Calculations on the band of the antisymmetric deformation of CH3 bonded to Si (4 modes per cell) at the reacting site after the step O-H* + SiMe3(OEt) → O-SiMe2(OEt)* + CH4 on α-cristobalite SiO2(101) with a single-silanol density of 4.9 nm⁻² (simulation cell of 1.6 nm²) with GGA-PBEsol (remark: such values missed their lab check in r2SCAN+rVV10; the product may have lower forms) yield a harmonic wavenumber (intensity-weighted mean) of 1381 cm-1.